| crystal | space group | case | functional | calculated energy band gap [eV] |
|---|---|---|---|---|
| AlGeTe3 | P-31m, #162 | at the lattice parameters of InGeTe3 | evGW0@r2SCAN | 1.5 |
| Hf2CrSi2 | C2/m | no spin | MS1 | 0.0 |
| BAl3N3Sb | P3m1, #156 | - | HSE06 | 0.0 |
| YNi4GaAl2 | R-3m, #166 | - | HSE06 | 0.0 |
| Na3PO4 (trisodium phosphate) | Pnma, #62 | - | r²SCAN | 4.5 |
| CsGeSbCl6 | P312, #149 | - | HSE06 | 3.9 |
| C2H9N4Te4P | Cc, #9 | 2.5 GPa | HSE06+D3(BJ) | 1.7 |
| Ta2Pt2AlIn | P-4m2, #115 | - | HISS | 1.7 |